[r2SCAN ΔSCF on r2SCAN+rVV10 geometries] α-cristobalite SiO₂(101) surface with 4.9 single silanol groups per nm², C atom (in C7H11HfO2; bonded to 3 C and Hf) of the adsorbed product of the step O-Hf(MeCp)2(OMe)* + H2O → O-Hf(MeCp)(OH)(OMe)* + MeCpH (earlier: Hf(MeCp)2Me(OMe) binds at O-H and loses Me as CH4), at a coverage of 0.61/nm² (remark: not checked against measurements; the product may have lower forms): core-level C 1s binding-energy shift (relative to C bonded to 3 C and Hf in gaseous Hf(MeCp)2Me(OMe)) = 0.68 eV, initial-state part of the C 1s shift (relative to C bonded to 3 C and Hf in gaseous Hf(MeCp)2Me(OMe)) = 1.04 eV, final-state (screening) part of the C 1s shift (relative to C bonded to 3 C and Hf in gaseous Hf(MeCp)2Me(OMe)) = -0.36 eV